HfO2 (space group Pca21), Lu on Hf's site, charge +1, spin 1, about C1 symmetry, nucleus: O with 3 Hf at 2.13 to 2.27 Å and 1 O at 2.35 Å, 4.41 Å from the atom with the most spin by HSE06 hybrid DFT (remark: a lower, rearranged state exists; the electron may be partly the host's own) => ¹⁷O A-tensor eigenvalue of smallest magnitude 15.7 MHz, ¹⁷O principal hyperfine coupling constant (middle by magnitude) 17.6 MHz, oxygen-17 hyperfine interaction tensor eigenvalue farthest from zero -113 MHz, core-polarization contribution to the ¹⁷O isotropic hyperfine coupling constant 37.7 MHz
α-alumina, substitutional Na on the Al site, charge -1, spin 1/2, about C1 symmetry, nucleus: O with 4 Al at 1.87 to 2.00 Å, 2.78 Å from the atom with the most spin by HSE06 hybrid DFT => ¹⁷O A-tensor eigenvalue of smallest magnitude 0.58 MHz, ¹⁷O principal hyperfine coupling constant (middle by magnitude) 0.60 MHz, oxygen-17 hyperfine interaction tensor eigenvalue farthest from zero -9.59 MHz, core-polarization contribution to the ¹⁷O isotropic hyperfine coupling constant 2.59 MHz
rutile germanium dioxide, Al–Al complex (Al_Ge–Al_Ge), charge 0, spin 1, about Cs symmetry, nucleus: O with 1 Ge at 1.97 Å and 2 Al at 1.98 to 2.02 Å, with the most spin by HSE06 hybrid DFT => ¹⁷O A-tensor eigenvalue of smallest magnitude 35.9 MHz, ¹⁷O principal hyperfine coupling constant (middle by magnitude) 37.7 MHz, oxygen-17 hyperfine interaction tensor eigenvalue farthest from zero -155 MHz, core-polarization contribution to the ¹⁷O isotropic hyperfine coupling constant 54.4 MHz
monoclinic ZrO2 (space group P21/c), Rh on Zr's site, charge +1, spin 1, about C1 symmetry, nucleus: O with 1 Rh at 2.14 Å and 3 Zr at 2.17 to 2.45 Å, 2.14 Å from the atom with the most spin by HSE06 hybrid DFT => ¹⁷O A-tensor eigenvalue of smallest magnitude 0.47 MHz, ¹⁷O principal hyperfine coupling constant (middle by magnitude) 1.42 MHz, oxygen-17 hyperfine interaction tensor eigenvalue farthest from zero -9.11 MHz, core-polarization contribution to the ¹⁷O isotropic hyperfine coupling constant 1.82 MHz